{"compound": "one In atom on suspended single-layer 1T-HfSe2 with a closest-spaced pair of V_Se, one per face", "system": "at the site where it adsorbs", "method": "r²SCAN+rVV10", "Bader charge on the In atom [e]": 0.22, "Hirshfeld magnetic moment of In [μB]": 0.27, "total spin magnetic moment [μB]": 1, "closest In–Hf distance [Å]": 3.35}
{"compound": "bixbyite In2O3", "space_group": "No. 206", "system": "Al_In–H_i center, q = +1, In site (6 × O, 2.18 Å)", "method": "r2SCAN", "QTAIM charge of a single In atom 2.9 Å away from the defect centre [e]": 1.92, "QTAIM charge of a single O atom 2.9 Å away from the defect centre [e]": -1.30, "QTAIM charge of a single O atom 3.0 Å away from the defect centre [e]": -1.40, "In Bader charge (mean of 2 atoms, 3.1 Å from defect centre) [e]": 1.92, "QTAIM charge of a single O atom 3.3 Å away from the defect centre [e]": -1.28, "QTAIM charge of a single In atom 3.3 Å away from the defect centre [e]": 1.91}
{"compound": "zincblende InP", "system": "H_i–H_i center, net charge 0 e", "method": "r2SCAN", "In Bader charge (mean of 4 atoms, 2.6 Å from defect centre) [e]": 0.84, "P Bader charge (mean of 2 atoms, 2.9 Å from defect centre) [e]": -0.83, "P Bader charge (mean of 4 atoms, 3.0 Å from defect centre) [e]": -0.82, "In Bader charge (mean of 4 atoms, 4.9 Å from defect centre) [e]": 0.82}
{"compound": "Mo", "space_group": "Im-3m", "system": "In on Mo's site at the top of the slip by 1/2[1-11] on (110)", "method": "r2SCAN", "QTAIM charge of In in the site adjacent to the fault plane [e]": -0.11, "shortest interatomic distance from In at the site adjacent to the fault plane (closest site) [Å]": 2.796, "Bader charge on In in the bulk-like region far from the fault [e]": -0.07, "nearest-neighbor distance of In far from the fault [Å]": 2.804, "relaxation volume at a bulk-like site far from the fault plane [Å³]": 3.9}
{"compound": "NiAl(110) (clean surface)", "system": "In atom (bonded to 3 Cl, and to Ni of the surface) of intact adsorbed InCl3, coverage = 1.08/nm2", "method": "r²SCAN on r²SCAN+rVV10 geometries", "Bader atomic charge q(In) in the electronic ground state [e]": 1.12, "Bader charge of In with the core hole (hole charge included) [e]": 1.25, "increase in the adsorbate's Bader electron population with the core hole (an overestimate of the charge transfer)": 0.84}
{"compound": "added In atom in a-SiN:H (H content 20 at.%)", "system": "charge state q = +1, arithmetic mean over cells", "method": "r2SCAN", "remark": "the glass is a bond-switching model; the guest binds to a flaw of the glass in some cells", "Bader charge of In at the start of migration [e]": 0.77, "total magnetic moment in the initial state of migration [μB]": 0, "d_min(In–X), X = any atom, migration initial state [Å]": 2.42, "network deformation energy of the glass in the initial configuration of the diffusion hop [eV]": 0.50}
{"compound": "one In atom on defect-free freestanding single-layer 1T-HfS2", "system": "at the site where it adsorbs", "method": "r²SCAN+rVV10", "Bader charge on the In atom [e]": 0.75, "closest In–S distance [Å]": 2.87}
{"compound": "monoclinic HfO2", "space_group": "No. 14", "system": "In_Hf–H_i center, charge 0, atom: In with 7 O at 2.09 to 2.38 Å, part of the defect", "method": "r2SCAN", "ground-state q_Bader(In) [e]": 2.01}
{"compound": "extra In atom in low-density amorphous SiO2", "system": "charge state q = +1, arithmetic mean over cells", "method": "r2SCAN", "remark": "the glass is a bond-switching model", "Bader charge of In at the start of migration [e]": 0.93, "total magnetic moment in the initial state of migration [μB]": 0, "d_min(In–X), X = any atom, migration initial state [Å]": 2.74, "network deformation energy of the glass in the initial configuration of the diffusion hop [eV]": 0.27}
{"compound": "one In atom on free-standing monolayer 1H-WSe2 with two neighbouring Se vacancies in the upper face", "system": "where it lands from above", "method": "r²SCAN+rVV10", "Bader charge on the In atom [e]": 0.46, "Hirshfeld magnetic moment of In [μB]": 0.05, "total spin magnetic moment [μB]": 1, "closest In–W distance [Å]": 3.27}
{"compound": "interstitial In in a-C:H (36 at.% H)", "system": "charge state q = +1, arithmetic mean over cells", "method": "r2SCAN", "remark": "the glass is a bond-switching model", "Bader atomic charge of In at the TS of the hop [e]": 0.74, "total magnetic moment at the transition state of migration [μB]": 0, "NN distance of In (migration transition state, TS) [Å]": 2.27, "strain energy of the glass at the transition state of migration [eV]": 0.88}
{"compound": "orthorhombic TiSi2", "space_group": "No. 70", "system": "In_Ti", "method": "r2SCAN", "Bader charge on In [e]": 0.35, "In magnetic moment [μB]": 0.0, "Ω_rel [Å³]": 10.8, "nearest In–Si separation [Å]": 2.73, "nearest In–Ti separation [Å]": 3.19}